| compound | system | functional | remark | result |
|---|---|---|---|---|
| amorphous SiO2 with 4.1 OH per nm², carrying the product of O-H* + MoCp2H2 → O-MoH(C5H5)2* + H2 | H2 adsorbed, 1.45 nm² cell | transition-state theory on rev-vdW-DF2//r2SCAN+rVV10 | not checked against measurements; one patch of a glass that a learned potential made; the precursor's own reaction is doubtful; the slab has a lower form | Arrhenius E_a for molecular desorption at 250 °C 0.05 eV; log10 k_des (k_des in s⁻¹) for desorption of the intact molecule at 150 °C 12.5; log10 k_des (k_des in s⁻¹) for desorption of the intact molecule at 250 °C 12.6; log10 k_des (k_des in s⁻¹) for desorption of the intact molecule at 350 °C 12.7; log10 k_des (k_des in s⁻¹) for desorption of the intact molecule at 450 °C 12.7 |
| bare TiN(100) surface | C6H6 adsorbed, 1.16 nm² supercell | transition-state theory on r2SCAN+rVV10 | not checked against measurements | Arrhenius E_a for molecular desorption at 250 °C 0.69 eV; log10(A_des / s⁻¹) for molecular desorption at 250 °C 15.3; log10 k_des (k_des in s⁻¹) for desorption of the intact molecule at 150 °C 7.1; log10 k_des (k_des in s⁻¹) for desorption of the intact molecule at 250 °C 8.7; log10 k_des (k_des in s⁻¹) for desorption of the intact molecule at 350 °C 9.7; log10 k_des (k_des in s⁻¹) for desorption of the intact molecule at 450 °C 10.4 |
| amorphous MoO3 surface bearing 4.1 OH groups per square nanometer, a model of the native oxide on Mo metal | tetraisopropoxohafnium adsorbed, 1.46 nm² supercell | transition-state theory on optB88-vdW//r2SCAN+rVV10 | not checked against measurements; includes a rearrangement of the surface; one patch of a glass that a learned potential made | Arrhenius E_a for molecular desorption at 250 °C 2.11 eV; log10 k_des (k_des in s⁻¹) for desorption of the intact molecule at 150 °C -3.4; log10 k_des (k_des in s⁻¹) for desorption of the intact molecule at 250 °C 1.4; log10 k_des (k_des in s⁻¹) for desorption of the intact molecule at 350 °C 4.6; log10 k_des (k_des in s⁻¹) for desorption of the intact molecule at 450 °C 7.0 |
| a-Al2O3 with a surface OH coverage of 7.2 per nm² | trimethylamine adsorbed, 1.11 nm² supercell | transition-state theory on HSE06-D3(BJ)//r2SCAN+rVV10 | not checked against measurements; one patch of a glass that a learned potential made; the slab has a lower form | Arrhenius E_a for molecular desorption at 250 °C 1.19 eV; log10 k_des (k_des in s⁻¹) for desorption of the intact molecule at 150 °C 3.2; log10 k_des (k_des in s⁻¹) for desorption of the intact molecule at 250 °C 6.0; log10 k_des (k_des in s⁻¹) for desorption of the intact molecule at 350 °C 7.8; log10 k_des (k_des in s⁻¹) for desorption of the intact molecule at 450 °C 9.1 |